Calculated properties

Q: What does r2SCAN+rVV10 give for a neutral Pt vacancy (site 1 of 4) in Sc2CrPt9 in P4/mmm (24-atom cell, from the pure elements) (remark: doubtful: it includes the strain energy of another functional's geometry)?
A: The E_form is 2.23 eV.

Q: What does DFT-PBEsol give for a Sr_Ba center in Ruddlesden-Popper Ba2ZrO4 in I4/mmm (1/10 substitution)?
A: The ΔE_sub is 0.09 eV.

Q: What does DFT-PBEsol give for an O_C center in Hf2Ti2CN3 in P4/mmm (1/4 substitution)?
A: The ΔE_sub is -3.73 eV.

Q: What does PET-OMat-S (machine-learned potential) give for Pt6Ni5Si in Cmmm?
A: The average volume per atom is 13.3 Å³/atom.

Task: estimate the hybrid DFT (HSE06) result for a neutral Si-on-Se antisite (site 1 of 2) in La6SiP2Se3 in C2/m (36-atom cell, from the pure elements) (remark: doubtful: it includes the strain energy of another functional's geometry).
Answer: E_form 3.19 eV

Q: What does hybrid DFT (HSE06) give for the (100) facet of K2CdSbH in P2_1/m (21.2 Å thick film)?
A: The calculated minimum vertical band gap is 1.312 eV.

Q: What does hybrid DFT (HSE06) give for the (100) facet of Sr2Cu2CoO2Se2 in I4/mmm (7.8 Å thick film) (remark: doubtful)?
A: The calculated electronic band gap is 1.13 eV.

Q: What does DFT (LDA) give for a Va_Ag^{0} center (site 2 of 4) in Ca3Ag8Ga in Cm (36-atom simulation cell)?
A: The DOS within ~0.4 eV of E_F is 0.425 states/eV per atom.

Q: What does hybrid DFT (HSE06) give for the (10-10) facet of LaIrSb in P-62m (12.9 Å thick film)?
A: The calculated electronic band gap is 0.00 eV.

Q: What does MS1 give for copper aluminum selenide (CuAlSe2) in R3m?
A: The DOS within ~0.4 eV of E_F is 0.077 states/eV per atom.

Task: estimate the DD-r2SCANH result for a K_Cs^{0} center in CsK2CdF5 in Immm (36-atom simulation cell).
Answer: calculated largest E_g near the Fermi energy 9.710 eV and calculated electronic gap between occupied and empty levels 9.710 eV

Q: What does DFT-PBEsol give for MgZn7SeTe7 in Pmm2?
A: The longitudinal wave velocity of the polycrystalline aggregate is 3.826 km s⁻¹, the transverse sound velocity v_t of the polycrystalline aggregate is 2.031 km s⁻¹ and the θ_D from elastic constants is 223.1 K.

Task: estimate the r2SCAN+D3(BJ) result for Zn substituting for Ga in a sheet of RhGaSe3 (1 in 4) (remark: doubtful: the moment doesn't fit the electron count, so bands are partly filled on this k-mesh).
Answer: total magnetic moment per cell 0.776 μ_B and largest local spin magnetic moment μ_spin 0.095 μ_B

Task: estimate the MACE-MPA-0 (machine-learned potential) result for Fe3Co3Pt2 in Fmmm.
Answer: bulk modulus K 194 GPa

Q: What does vdW-DF-cx give for Cs2Rb2Cd4Sb3As in I4mm (remark: doubtful: it includes the strain energy of another functional's geometry)?
A: The enthalpy of formation is -0.49 eV/atom.

Task: estimate the hybrid DFT (HSE06) result for a Zn_Li center in Li2CaGe in Fm-3m (1/32 substitution) (remark: doubtful: it includes the strain energy of another functional's geometry).
Answer: ΔE_sub 1.24 eV